{"compound": "InScN₂", "space_group": "R3̄m, No. 166", "system": "+1.2% uniaxial strain along [1-100]", "method": "PBE", "lattice constant a [Å]": 3.313, "lattice constant c [Å]": 15.73, "density [g/cm³]": 6.305, "mean distance to the nearest neighbour [Å]": 2.285, "shortest distance from Sc to its first shell of neighbours [Å]": 2.266, "longest distance from Sc to its first shell of neighbours [Å]": 2.290}